Calculated properties

When the band of the Si-H stretch of SiH bonded to three Si (2 modes per cell) at the reacting site after the step SiH3CH3(g) → SiH2CH3* + H* (at two bonded surface atoms (bare Si and bare Si)) on otherwise hydrogen-covered silicon (110) face (A_cell = 1.3 nm²) is calculated with rev-vdW-DF2 (remark: the product may have lower forms), the harmonic vibrational frequency (intensity-weighted average) is 2063 cm^-1.